Formula  Space group  Case  Method  Remark  Result
RbBaAs  F-43m  on the lattice of RbBaP  DFT (PBEsol)  -  computed smallest direct gap 1.093 eV
Mg2NiN2  C2/m  +3% biaxial strain in the (001) plane, other dimensions held  HSE06 hybrid DFT  doubtful  computed smallest direct gap 1.151 eV
tetragonal Ga2InP3  I-4m2  +2.4% biaxial strain in the (001) plane, other dimensions held  HSE06 hybrid DFT  -  computed smallest direct gap 1.730 eV; energy relative to the unstrained cell 13.36 meV/atom; mean in-plane stress, positive in tension 4.041 GPa
trigonal AlAsIn2Sb2  P3m1  +1% biaxial strain in the (0001) plane  LC-ωPBE  -  computed smallest direct gap 4.567 eV; energy relative to the unstrained cell 2.497 meV/atom; mean in-plane stress, positive in tension 1.353 GPa